Computed values

Q: What does MACE-MPA-0 (machine-learned potential) give for NiNb₂Si₂ [Immm]?
A: The shear modulus (Hill average) is 129.0 GPa, the Young's modulus (Hill average) is 323.1 GPa, the Poisson's ratio (Hill average) is 0.252, the longitudinal speed of sound in a polycrystal is 7.441 km/s, the transverse speed of sound in a polycrystal is 4.284 km/s and the elastic Debye temperature is 584.9 K.

Task: estimate the MACE-MPA-0 (machine-learned potential) result for W₃Ta [Cmcm].
Answer: shear modulus (Hill average) 129.2 GPa, Young's modulus (Hill average) 344.1 GPa, Poisson's ratio (Hill average) 0.331, longitudinal speed of sound in a polycrystal 5.277 km/s, transverse speed of sound in a polycrystal 2.650 km/s and elastic Debye temperature 347.4 K

Q: What does MACE-MPA-0 (machine-learned potential) give for Zn₅Cd₂BeTe₈ [R3m]?
A: The shear modulus (Hill average) is 18.13 GPa, the Young's modulus (Hill average) is 47.88 GPa, the elastic constant C11 is 72.26 GPa, the elastic constant C12 is 31.69 GPa, the elastic constant C13 is 26.82 GPa and the elastic constant C33 is 85.06 GPa.

Q: What does SevenNet-l3i5 (machine-learned potential) give for CdZn3Se3Te [R3m]?
A: The shear modulus (Hill average) is 18.86 GPa, the Young's modulus (Hill average) is 50.38 GPa, the elastic constant C11 is 83.36 GPa, the elastic constant C12 is 39.79 GPa, the elastic constant C13 is 32.79 GPa and the elastic constant C33 is 82.64 GPa.

Task: estimate the PET-OMAD-S (machine-learned potential) result for Au₃Ca₂Si [Pmm2].
Answer: shear modulus (Hill average) 27.76 GPa, Young's modulus (Hill average) 73.08 GPa, Poisson's ratio (Hill average) 0.316, longitudinal speed of sound in a polycrystal 3.346 km/s, transverse speed of sound in a polycrystal 1.735 km/s and elastic Debye temperature 209.6 K

Task: estimate the MACE-MPA-0 (machine-learned potential) result for AuNiRhTa [I-4m2].
Answer: shear modulus (Hill average) 98.51 GPa, Young's modulus (Hill average) 261.5 GPa, elastic constant C11 317.0 GPa, elastic constant C12 222.4 GPa, elastic constant C13 204.5 GPa and elastic constant C33 373.5 GPa

Task: estimate the PET-MAD-S 1.6 (machine-learned potential) result for Ba₄TeO₃ [Pm-3m].
Answer: shear modulus (Hill average) 33.32 GPa, Young's modulus (Hill average) 80.54 GPa, highest zone-centre vibration of the computed cell 223.9 cm⁻¹, Poisson's ratio (Hill average) 0.209, longitudinal speed of sound in a polycrystal 4.154 km/s and transverse speed of sound in a polycrystal 2.520 km/s

Q: What does HSE06 give for FeBa₂O₂F₂ [I4/mmm]?
A: The shear modulus (Hill average) is 37.84 GPa, the Young's modulus (Hill average) is 98.87 GPa, the elastic constant C11 is 129.4 GPa, the elastic constant C12 is 88.82 GPa, the elastic constant C13 is 50.45 GPa and the elastic constant C33 is 132.9 GPa.

Q: What does PET-OMAD-S (machine-learned potential) give for Cr₂V [I4/mmm]?
A: The shear modulus (Hill average) is 69.41 GPa, the Young's modulus (Hill average) is 188.7 GPa, the elastic constant C11 is 384.7 GPa, the elastic constant C12 is 145.2 GPa, the elastic constant C13 is 143.5 GPa and the elastic constant C33 is 379.8 GPa.

Task: estimate the PBEsol result for SnCdPSb [I2₁2₁2₁].
Answer: shear modulus (Hill average) 22.00 GPa, Young's modulus (Hill average) 57.76 GPa, Poisson's ratio (Hill average) 0.312, longitudinal speed of sound in a polycrystal 3.856 km/s, transverse speed of sound in a polycrystal 2.014 km/s and elastic Debye temperature 217.4 K

Task: estimate the PBEsol result for Sn₈Pt₃Ir [Pm-3m].
Answer: shear modulus (Hill average) 31.59 GPa, Young's modulus (Hill average) 86.67 GPa, highest zone-centre vibration of the computed cell 186.4 cm⁻¹, Poisson's ratio (Hill average) 0.372, longitudinal speed of sound in a polycrystal 3.778 km/s and transverse speed of sound in a polycrystal 1.706 km/s

Task: estimate the PBEsol result for Ti₂La₂O₇ [C2/m].
Answer: shear modulus (Hill average) 25.03 GPa, Young's modulus (Hill average) 68.94 GPa, Poisson's ratio (Hill average) 0.377, longitudinal speed of sound in a polycrystal 5.303 km/s and transverse speed of sound in a polycrystal 2.354 km/s

Task: estimate the PET-OMat-S (machine-learned potential) result for ScCa₃Ba₄Sb₄ [I-42m].
Answer: shear modulus (Hill average) 15.46 GPa, Young's modulus (Hill average) 39.19 GPa, highest zone-centre vibration of the computed cell 200.5 cm⁻¹, energy of mixing from BaCaSb and BaScSb in the P4/nmm structure 20.38 meV/atom and Poisson's ratio (Hill average) 0.268

Q: What does SevenNet-0 (machine-learned potential) give for InPO2S2 [P1]?
A: The shear modulus (Hill average) is 8.39 GPa, the Young's modulus (Hill average) is 21.33 GPa, the Poisson's ratio (Hill average) is 0.271, the longitudinal speed of sound in a polycrystal is 2.987 km/s, the transverse speed of sound in a polycrystal is 1.676 km/s and the elastic Debye temperature is 197.0 K.

Task: estimate the PET-OMAD-S (machine-learned potential) result for GaAgSeTe [I2₁2₁2₁].
Answer: shear modulus (Hill average) 15.48 GPa, Young's modulus (Hill average) 42.04 GPa, Poisson's ratio (Hill average) 0.358, longitudinal speed of sound in a polycrystal 3.443 km/s, transverse speed of sound in a polycrystal 1.620 km/s and elastic Debye temperature 180.8 K

Task: estimate the PBEsol result for MgSnPbTe3 [Imm2].
Answer: shear modulus (Hill average) 25.37 GPa, Young's modulus (Hill average) 64.41 GPa, Poisson's ratio (Hill average) 0.269, longitudinal speed of sound in a polycrystal 3.465 km/s, transverse speed of sound in a polycrystal 1.947 km/s and elastic Debye temperature 206.9 K